r²SCAN run on tetragonal Al4AgCu3Y2 (P-4m2, no. 115) finished: wavelength of the reflectance dip = 520 nm, reflectivity at the dip wavelength = 39 %
r²SCAN run on tetragonal Hf2Mg2BaO7 (I4/mmm, no. 139) finished: main component Vzz of the EFG tensor at Ba = -4.09 ×10²¹ V/m², barium electric field gradient (EFG) asymmetry parameter = 0.00, Ba quadrupolar coupling magnitude = 23.4 MHz, highest Ba NQR frequency = 11.7 MHz, main component Vzz of the EFG tensor at Mg = 1.17 ×10²¹ V/m², magnesium electric field gradient (EFG) asymmetry parameter = 0.00
r²SCAN run on VGe (P213) finished: closest V–Ge contact distance = 2.45 angstrom
r2SCAN+rVV10 run on orthorhombic GaLiRb2As2 (Ibam, no. 72) finished: K0 = 26 GPa